HfCl4 adsorbed on a full inhibitor layer of ethanol (bound by EtOH → C2H5O* + ½ H2; 5.9 per nm²) on Mo(110) (clean surface) (surface cell area 1.54 nm²) was studied in r²SCAN+rVV10, where its closest approach of the molecule's Cl to any inhibitor H atom equals 2.93 Å, its z(Hf, precursor) − z(top heavy atom, undisturbed layer) equals 2.9 Å and its Bader net charge of the adsorbate equals -0.12 e.
Within r²SCAN+rVV10, trichloro(cyclopentadienyl)hafnium adsorbed on a full inhibitor layer of acetic acid (bound by AcOH → C2H3O2* + ½ H2; 7.6 per nm²) on bare Ru(0001) (1.57 nm² cell) is found to have a closest approach of the molecule's Cl to any inhibitor H atom of 2.98 Å, a z(Hf, precursor) − z(top heavy atom, undisturbed layer) of 4.1 Å and a Bader net charge of the adsorbate of 0.00 e.
Within r²SCAN+rVV10, MoCl5 adsorbed on a full inhibitor layer of ethanethiol (bound by EtSH → C2H5S* + ½ H2; 6.1 per nm²) on W(110) (clean surface) (surface cell area 1.48 nm²) (remark: the adsorbed precursor is ionized, so this holds only at about one per cell) is found to have a closest approach of the molecule's Cl to any inhibitor H atom of 2.72 Å, a z(Mo, precursor) − z(top heavy atom, undisturbed layer) of 2.6 Å and a Bader net charge of the adsorbate of -0.88 e.
MoCl5 adsorbed on a full inhibitor layer of butanethiol (bound by BuSH → C4H9S* + ½ H2; 6.1 per nm²), less one molecule per cell, on Cu(111) (clean surface) (surface cell area 1.48 nm²) was studied in r²SCAN+rVV10 (remark: it binds more strongly between the inhibitors; the adsorbed precursor is ionized, so this holds only at about one per cell), where its closest approach of the molecule's Cl to any inhibitor H atom equals 2.80 Å, its z(Mo, precursor) − z(top heavy atom, undisturbed layer) equals 1.7 Å and its Bader net charge of the adsorbate equals -0.71 e.
MoCl5 adsorbed on a full inhibitor layer of 1-hexyne (bound by BuCCH → C6H9* + ½ H2; 5.6 per nm²) on clean (100) surface of TiN (surface cell area 1.78 nm²) was studied in r²SCAN+rVV10 (remark: it binds more strongly between the inhibitors; the adsorbed precursor is ionized, so this holds only at about one per cell), where its closest approach of the molecule's Cl to any inhibitor H atom equals 2.77 Å, its z(Mo, precursor) − z(top heavy atom, undisturbed layer) equals 2.5 Å and its Bader net charge of the adsorbate equals -0.57 e.
Within r²SCAN+rVV10, MoCl5 adsorbed on a full inhibitor layer of aniline (bound by aniline → C6H6N* + H*; 4.5 per nm²), less one molecule per cell, on bare C54-TiSi2(001) (1.57 nm² cell) (remark: the slab has a lower form) is found to have a closest approach of the molecule's Cl to any inhibitor H atom of 2.39 Å, a shortest chlorine–titanium distance, from the molecule to the surface of 2.52 Å, a z(Mo, precursor) − z(top heavy atom, undisturbed layer) of -1.4 Å and a Bader net charge of the adsorbate of -0.81 e.
MoO2Cl2 adsorbed on a full inhibitor layer of aniline (bound by aniline + OH* → C6H6N* + H2O; 2.7 per nm²), less one molecule per cell, on OH-terminated amorphous TiO₂ (4.1 OH nm⁻²) (surface cell area 1.46 nm²) was studied in r²SCAN+rVV10 (remark: one patch of a glass that a learned potential made), where its closest approach of the molecule's Cl to any inhibitor H atom equals 2.59 Å, its closest approach of the molecule's Mo to any inhibitor N atom equals 2.20 Å, its shortest oxygen–titanium distance, from the molecule to the surface equals 2.00 Å, its z(Mo, precursor) − z(top heavy atom, undisturbed layer) equals -1.7 Å and its Bader net charge of the adsorbate equals -0.17 e.